Crystal; Case; Functional; Remark; ΔΔE_ads vs. clean surface (positive = weaker binding) [eV]
N(CH3)2 adsorbed on Si-terminated tetragonal MoSi2(112) precovered with 1.2 N(CH3)2 per nm²; 1.65 nm² surface supercell; r²SCAN+rVV10//rev-vdW-DF2; "the same calculation in rev-vdW-DF2 missed its lab check on clean surfaces; the clean surface's cell may differ in width"; 0.07
CuCl on Al-terminated θ-CuAl2(001) with 6.2 preadsorbed C2H5 per nm²; 1.46 nm² surface supercell; RPBE//rev-vdW-DF2; "the same calculation in rev-vdW-DF2 missed its lab check on clean surfaces; the surface itself rearranges; an adsorbed state may be short-lived; the layer has a lower arrangement that the search missed"; 1.27
Al(N(CH3)2)3 adsorbed on Al/Sc-terminated Al3Sc(111) precovered with 7.9 Br per nm²; 2.03 nm² surface supercell; rev-vdW-DF2; "this method missed its lab check on clean surfaces; it binds differently on the clean surface"; 1.31
adsorbed HF on the mixed Ru/Si-terminated (110) surface of CsCl-type RuSi with a precoverage of 10.3 F atoms per nm²; 0.97 nm² surface supercell; rev-vdW-DF2; "this method missed its lab check on clean surfaces; the surface itself rearranges; the layer rearranges into a lower form than its reference; the layer has a lower arrangement that the search missed; the search may have missed a lower arrangement of the layer; may include a further rebuilding of the surface; the layer is metastable; it binds differently on the clean surface"; -0.40
CH3CH2OH on acac-precovered Ir(111) (3.1 acac/nm²); 1.61 nm² cell, acac: acetylacetonate; RPBE//rev-vdW-DF2; "the same calculation in rev-vdW-DF2 missed its lab check on clean surfaces; the layer has a lower arrangement that the search missed; the search may have missed a lower arrangement of the layer; the clean surface's cell may differ in width"; 1.11
Al(C2H5)3 adsorbed on Al-terminated Al3Ta(110) precovered with 15.1 F per nm²; 1.4 nm² cell; optB88-vdW//rev-vdW-DF2; "the same calculation in rev-vdW-DF2 missed its lab check on clean surfaces; the surface itself rearranges; an adsorbed state may be short-lived; it may split as it lands; the layer has a lower arrangement that the search missed; the search may have missed a lower arrangement of the layer; may include a further rebuilding of the surface; it binds differently on the clean surface"; 0.13
I-precovered (5.9 atoms/nm²), Si-terminated C54-TiSi2(111) with adsorbed Si3H8; 1.36 nm² surface supercell; r²SCAN+rVV10//rev-vdW-DF2; "the same calculation in rev-vdW-DF2 missed its lab check on clean surfaces; it may split as it lands; an adsorbed state may be short-lived; the layer has a lower arrangement that the search missed; it binds differently on the clean surface"; 0.38
H2 adsorbed on Rh(211) with an O precoverage of 7.5 nm⁻²; 1.07 nm² surface supercell; optB88-vdW//rev-vdW-DF2; "the same calculation in rev-vdW-DF2 missed its lab check on clean surfaces; it may split as it lands"; 0.29
BH2 on acac-precovered Ru(10-15) (1.8 acac/nm²); 1.69 nm² cell, acac: acetylacetonate; rev-vdW-DF2; "this method missed its lab check on clean surfaces; the clean surface's cell may differ in width"; -0.35
SiH3Cl adsorbed on the Si-terminated Mo3Si(110) surface precovered with 8.9 Si atoms/nm²; 1.35 nm² surface supercell; rev-vdW-DF2; "this method missed its lab check on clean surfaces; it binds differently on the clean surface"; 1.17
SiCl4 adsorbed on Ni/Si-terminated NiSi(111) precovered with 1.9 dmap per nm²; 1.54 nm² cell, dmap: 1-dimethylamino-2-propoxide; optB88-vdW//rev-vdW-DF2; "the same calculation in rev-vdW-DF2 missed its lab check on clean surfaces; the layer has a lower arrangement that the search missed; the clean surface's cell may differ in width"; -0.12
Co(CO)2 on the Al/Co-terminated (110) surface of CoAl at an initial AlCl coverage of 5.5 nm⁻²; 0.91 nm² surface supercell; RPBE//rev-vdW-DF2; "the same calculation in rev-vdW-DF2 missed its lab check on clean surfaces; the layer rearranges into a higher form than its reference, and a lower one may exist; a ligand is bound by another atom than usual"; -0.22